First-principles data

Formula  Case  Functional  Remark  QCC C_Q for In-115 [MHz]  Electric-field-gradient (EFG) asymmetry η
low-density amorphous InGaZnO4 (4.75 g/cm³)  In atom (neighbours O at 2.05, 2.10, 2.13, 2.13 and 2.25 Å; nearest metal Ga at 2.86 Å; 2.65 Å from the defect) at interstitial H (charge +1; as a hydroxyl; nearest metals In at 2.5 Å, In at 2.6 Å, In at 2.7 Å, Zn at 2.9 Å and Ga at 3.2 Å)  HSE06 on r2SCAN geometries  such values missed their lab check, which had only other elements; a learned potential made the glass  330  0.39